Computed values

Formula  Symmetry  Functional  Γ-point frequency of the computational cell's topmost phonon branch [cm⁻¹]
ordered HfSi₀.₅Ge₀.₅O₄  Cm, No. 8  MACE-MPA-0+D3(BJ) (machine-learned potential)  1001